formula  functional  remark  result
melt-quenched amorphous Al$_2$O$_3$-HfO$_2$ (33.3 mol% Al$_2$O$_3$, balance HfO$_2$)  r2SCAN+rVV10  a learned potential made the glass  Born effective charge averaged over Al atoms 2.96 e; Born effective charge averaged over Hf atoms 4.76 e; Born effective charge averaged over O atoms -2.21 e
melt-quenched amorphous ZnO/Ga$_2$O$_3$-doped SnO$_2$ (9.6 mol% ZnO and 7 mol% Ga$_2$O$_3$)  r2SCAN+rVV10  a learned potential made the glass  Born effective charge averaged over Ga atoms 3.13 e; Born effective charge averaged over O atoms -2.06 e; Born effective charge averaged over Sn atoms 4.10 e; Born effective charge averaged over Zn atoms 2.30 e
melt-quenched amorphous Y$_2$O$_3$/La$_2$O$_3$-doped HfO$_2$ (5.5 mol% Y$_2$O$_3$ and 4.4 mol% La$_2$O$_3$)  r2SCAN+rVV10  a learned potential made the glass  Born effective charge averaged over Hf atoms 4.95 e; Born effective charge averaged over La atoms 4.32 e; Born effective charge averaged over O atoms -2.51 e; Born effective charge averaged over Y atoms 3.90 e
melt-quenched amorphous In$_2$O$_3$-Ga$_2$O$_3$-SiO$_2$ (18.2 mol% SiO$_2$ and 17.3 mol% Ga$_2$O$_3$, balance In$_2$O$_3$)  r2SCAN+rVV10  a learned potential made the glass  Born effective charge averaged over Ga atoms 2.95 e; Born effective charge averaged over In atoms 3.26 e; Born effective charge averaged over O atoms -2.07 e; Born effective charge averaged over Si atoms 3.29 e
amorphous Ge37As30S33  r2SCAN+rVV10  a learned potential made the glass  Born effective charge averaged over As atoms -0.25 e; Born effective charge averaged over Ge atoms 2.11 e; Born effective charge averaged over S atoms -2.12 e
amorphous In95Ga5 oxide  r2SCAN+rVV10  a learned potential made the glass  Born effective charge averaged over Ga atoms 2.84 e; Born effective charge averaged over In atoms 3.24 e; Born effective charge averaged over O atoms -2.15 e
amorphous B60Si40 oxynitride with 15% N  r2SCAN+rVV10  a learned potential made the glass  Born effective charge averaged over B atoms 2.16 e; Born effective charge averaged over N atoms -1.87 e; Born effective charge averaged over O atoms -1.61 e; Born effective charge averaged over Si atoms 3.27 e
melt-quenched amorphous SiO$_2$-Al$_2$O$_3$ (28.2 mol% Al$_2$O$_3$, balance SiO$_2$)  r2SCAN+rVV10  a learned potential made the glass  Born effective charge averaged over Al atoms 2.69 e; Born effective charge averaged over O atoms -1.67 e; Born effective charge averaged over Si atoms 3.18 e
melt-quenched amorphous Y$_2$O$_3$-doped ZrO$_2$ (22 mol% Y$_2$O$_3$)  r2SCAN+rVV10  a learned potential made the glass  Born effective charge averaged over O atoms -2.54 e; Born effective charge averaged over Y atoms 3.90 e; Born effective charge averaged over Zr atoms 5.06 e
melt-quenched amorphous Si$_{0.75}$Zr$_{0.25}$O$_{1.61}$N$_{0.26}$  r2SCAN+rVV10  a learned potential made the glass  Born effective charge averaged over N atoms -2.25 e; Born effective charge averaged over O atoms -1.91 e; Born effective charge averaged over Si atoms 3.37 e; Born effective charge averaged over Zr atoms 4.54 e
melt-quenched amorphous La$_2$O$_3$-Nb$_2$O$_5$ (39 mol% Nb$_2$O$_5$, balance La$_2$O$_3$)  r2SCAN+rVV10  a learned potential made the glass  Born effective charge averaged over La atoms 4.27 e; Born effective charge averaged over Nb atoms 5.45 e; Born effective charge averaged over O atoms -2.51 e
melt-quenched amorphous Si$_{0.52}$N$_{0.34}$H$_{0.14}$ (ρ = 2.393 g/cm³)  r2SCAN+rVV10  a learned potential made the glass  Born effective charge averaged over H atoms -0.44 e; Born effective charge averaged over N atoms -2.83 e; Born effective charge averaged over Si atoms 1.95 e